Calculated properties

1. Cs2Au2SnS4 [C2/c], Ga substituting for Sn, 1 in 4: GW (G0W0 from r²SCAN) calculated gap between filled and empty levels 1.928 eV
2. AuCuIn2Te4 [I-4, no. 82], Pt_Au defect, 1/5 substitution: r²SCAN calculated gap between filled and empty levels 0.000 eV
3. calcium orthostannate [Pbam, no. 55], As_O defect (4-fold site), 1/16 substitution: r²SCAN calculated gap between filled and empty levels 0.575 eV
4. stannite Cu2HgSiTe4, Cl_Te defect, 1/16 substitution: r²SCAN+rVV10 calculated gap between filled and empty levels 0.023 eV
5. Cu2FeSiS4 [Pmn21, no. 31], B_Si defect, 1/4 substitution: PBEsol (remark: doubtful: the moment doesn't fit the electron count, so bands are partly filled on this k-mesh) calculated gap between filled and empty levels 0.000 eV
6. InAl5As6 [P-4m2], Ge substituting for Al (site 2 of 3), 20% Ge: MS1 calculated gap between filled and empty levels 0.000 eV
7. MnHfF6 [R-3, no. 148], Ta_Hf defect, 1/4 substitution: DD-r²SCANH calculated gap between filled and empty levels 5.758 eV, net spin moment of the cell 21 μB, largest spin moment on one atom 4.534 μB
8. InGa2AsSb2 [Pm, no. 6], Ge_As defect (next to 4 Ga), 1/4 substitution: r²SCAN+D3(BJ)+SOC calculated gap between filled and empty levels 0.000 eV
9. ordered Sn0.2Si0.8 [I-4m2, no. 119], neutral V_Sn defect, 30 atoms/cell: LDA calculated gap between filled and empty levels 0.000 eV
10. Nb6CS7 [P1], middle pair: HSE06 calculated gap between filled and empty levels 0.052 eV
11. Y3Sc3In2N8 [R-3m, no. 166], C_N defect (site 3 of 4), 1/24 substitution: HSE06 calculated gap between filled and empty levels 0.706 eV, net spin moment of the cell 1 μB, largest spin moment on one atom 0.508 μB
12. In3Al3P5Sb [Pm, no. 6], Mg_In defect (next to 3 P and 1 Sb), 1/6 substitution: PBEsol calculated gap between filled and empty levels 0.000 eV
13. La8PtGe5 [I-4]: HISS+SOC (remark: doubtful) calculated gap between filled and empty levels 0.081 eV
14. K2InBiBr6 [R3, no. 146], Ti_Bi defect, 1/4 substitution: PBEsol calculated gap between filled and empty levels 0.000 eV
15. ordered Cd0.5Hg0.5S0.25Se0.75 [R3m, no. 160], neutral Se_S defect, 32 atoms/cell: PBEsol calculated gap between filled and empty levels 0.000 eV
16. ordered MgIn1.5Ga0.5O4 [R-3m, no. 166], Zn_In defect, 1/12 substitution: CAM-B3LYP calculated gap between filled and empty levels 3.545 eV, net spin moment of the cell 1 μB, largest spin moment on one atom 0.210 μB
17. stannite Cu2HgGeS4 [I-42m], Pd substituting for Hg, 1 in 4: r²SCAN (remark: doubtful: the moment doesn't fit the electron count, so bands are partly filled on this k-mesh) calculated gap between filled and empty levels 0.000 eV
18. CsNa2YBr6 [R3, no. 146], neutral Br_Na defect (site 2 of 2), 30 atoms/cell: PBEsol calculated gap between filled and empty levels 1.614 eV
19. tavorite FeSO4F [C2/c, no. 15], Mn_Fe defect, 1/4 substitution: PBEsol (remark: not the ground state) calculated gap between filled and empty levels 0.019 eV
20. Na3CrH6 [R-3], Mn substituting for Cr, 1 in 7: DD-RSH-CAM calculated gap between filled and empty levels 5.979 eV, net spin moment of the cell 20 μB, largest spin moment on one atom 3.146 μB
21. In4NP3 [P3m1, no. 156], neutral V_P defect (site 3 of 3), 32 atoms/cell: optB88-vdW calculated gap between filled and empty levels 0.000 eV
22. 1T-platinum(IV) sulfide [P-3m1, no. 164], Pd_Pt defect, 16.7% Pd substitution: GFN1-xTB (tight binding) (remark: doubtful: it relaxed to a cell whose proportions differ from the given one's by over 8%) calculated gap between filled and empty levels 0.000 eV
23. BaPdI4O12 [P1], F substituting for O (site 4 of 12), 8.33% F: LDA calculated gap between filled and empty levels 0.295 eV
24. rhombohedral perovskite BiAlO3, Ta_Al defect, 1/8 substitution: HSE06 (remark: doubtful: the k-points may have missed a band edge, or a crossing of bands) calculated gap between filled and empty levels 1.182 eV